First-principles data

crystal & system & functional & remark & result \\
\hline
amorphous In-Ga-Zn-O (In:Ga:Zn = 1:2:1) & In atom (bonded to 5 O; 3.78 Å from the defect) at interstitial H (charge +1; as a hydroxyl; nearest metals Zn at 2.4 Å, Ga at 2.5 Å, In at 2.7 Å, Zn at 2.8 Å and Zn at 2.9 Å) & r2SCAN & not checked against measurements; a learned potential made the glass; without the cell's charged background, about 0.2 eV higher per unit of positive charge; with the core hole its sign may differ & In 1s binding energy shift in the initial-state approximation, relative to the In mean in the pristine film 0.15 eV; In 1s binding energy shift without final-state effects, relative to the same atom in the absence of the defect -0.18 eV \\
gas-phase dissociative electron attachment e⁻ + W(CO)5(SMe2) → W(CO)4(SMe2)⁻ + CO & - & PBE0-D3(BJ)//ωB97X-D3(BJ) & not checked against measurements & minimum energy thermochemically required for the reaction at 0 K 0.43 eV \\